First-principles data

Formula & Symmetry & System & Functional & Remark & Result \\
\hline
Ga3PO7 & R3m & +3% biaxial strain in the (0001) plane & DFT (PBE) & - & calculated band gap 2.7 eV \\
HfCo5NiGe6 & Cmm2 & at 5 GPa & DFT (r2SCAN) & - & net magnetic moment 0.1 μB per atom \\
HfSnO₄ & Cmmm & - & DFT (PBEsol) & without LO-TO splitting & highest zone-center phonon frequency 762 cm⁻¹ \\
K₂Fe₃PdO₆ & R3̄m & - & PBE+U & - & volume 17 Å³ per atom \\